Simulation summary

a regular Si-O bond near the interface of SiO2 on the polar faces of 4H-SiC (model 4), 1.4 Å into the amorphous SiO2 from interface 1, the Si face, (0001), of 4H-SiC against SiO2, total charge 0, reaction: Si-O + H2O → Si-OH + H-O
functional: HISS
remark: one path at one site in one model; not checked against measurements
energy of the initial state with respect to the neutral site plus free H2O: -0.06 eV
relative energy of the transition state (zero: separated neutral site and H2O gas molecule): 1.54 eV
final-state energy on the reaction path, measured from the unreacted neutral site and isolated H2O: 0.81 eV

a regular Al-O bond near the interface of Al2O3 on Ge(001), 0.9 Å into the amorphous Al2O3 from interface 1, the upper (001) face of Ge against Al2O3, total charge 0, reaction: Al-O + H2O → Al-OH + H-O
functional: HISS
remark: one path at one site in one model; an end point may not be fully relaxed; the path dips below its start; not checked against measurements
energy of the initial state with respect to the neutral site plus free H2O: -0.18 eV